First-principles data

- a-InGaZnO4, 24 Zn atoms, pristine, quenched model 1: r2SCAN (remark: not checked against measurements; a learned potential made the glass) site-averaged Zn 1s binding energy shift ΔEB neglecting final-state effects for the 17 atoms with a first coordination shell of 4 O, relative to the overall Zn average -0.01 eV, site-averaged Zn 1s binding energy shift ΔEB neglecting final-state effects for the 6 atoms with a first coordination shell of 5 O, relative to the overall Zn average -0.10 eV
- low-cristobalite SiO2(101) with 4.9 single silanol groups per square nanometre, reaction O-Hf(NEtMe)3* + NH2 → O-Hf(NEtMe)2(NMeCHMe)* + NH3 (hydrogen abstraction by a radical; following O-H* + Hf(NEtMe)4 → O-Hf(NEtMe)3* + HNEtMe; the grafted Hf is bonded to one O and one OH of the surface), slab model with a 1.63 nm² lateral cell: r²SCAN+rVV10 ZPE contribution to the adsorption energy of the precursor state before reaction 0.04 eV, ZPE contribution to the overall reaction energy, with reactants and products both at infinite separation 0.04 eV